{"formula": "As3Be6P", "sg": "P4_2/nmc, no. 137", "xc": "r2SCAN+rVV10", "volume [Å³ per atom]": 14.3}
{"formula": "O3PtZn", "sg": "R-3, no. 148", "xc": "r²SCAN", "volume [Å³ per atom]": 10.8}
{"formula": "KRh2Te2", "sg": "I4/mmm", "xc": "r²SCAN", "volume [Å³ per atom]": 25.2}
{"formula": "O3Rb2Sn2", "sg": "I2_13, no. 199", "xc": "r2SCAN+rVV10", "density [g/cm³]": 4.82, "energy above competing phases [meV/atom]": -54, "cohesive energy [eV/atom]": 4.07}
{"formula": "KTaWN4", "sg": "I-4", "xc": "r2SCAN+rVV10", "density [g/cm³]": 5.42, "energy above competing phases [meV/atom]": 74, "cohesive energy [eV/atom]": 6.07}
{"formula": "NaSe2Tb", "sg": "R-3m, no. 166", "xc": "r2SCAN+rVV10", "remark": "4f moments left out", "net moment [μB per atom]": 0.00}
{"formula": "YbOsIrB2", "sg": "C2/c", "xc": "r²SCAN", "net moment [μB per atom]": 0.08}
{"formula": "Br6Hg2Te", "sg": "P1, no. 1", "xc": "r2SCAN+rVV10", "volume [Å³ per atom]": 32.3}
{"formula": "MgMn2Ni3Si3", "sg": "Pnma, no. 62", "xc": "r²SCAN", "lead of parallel spins with both orders on one structure [meV per magnetic atom]": 18.2, "change of the lead of parallel spins for each 1% more volume [meV per magnetic atom]": -7.15, "excess volume of parallel spins over the opposed order [%]": -1.71, "size of the moments with parallel spins over that in the opposed order": 0.95}
{"formula": "CoNi6O8", "sg": "Immm, no. 71", "xc": "r²SCAN", "energy of formation [eV per atom]": -1.15}
{"formula": "Ag4PbSnTe4", "sg": "P-3m1", "xc": "HSEsol", "calculated least direct gap [eV]": 1.01, "density [g/cm³]": 7.78, "energy above competing phases [meV/atom]": 6}
{"formula": "Na4TlCl5", "sg": "C2/m", "xc": "r2SCAN+rVV10", "net moment [μB per atom]": 0.00}
{"formula": "NbTeI3", "sg": "P2/c", "xc": "HSE", "calculated least direct gap [eV]": 1.31}
{"formula": "Br6CuHgRb2", "sg": "P-1, no. 2", "xc": "r2SCAN+rVV10", "density [g/cm³]": 4.99, "energy above competing phases [meV/atom]": 12, "cohesive energy [eV/atom]": 2.64}
{"formula": "Bi2O6S", "sg": "C2/c, no. 15", "xc": "LDA", "volume [Å³ per atom]": 12.5}
{"formula": "MoTeS", "sg": "P21/m", "xc": "r2SCAN+D4", "net moment [μB per atom]": 0.00}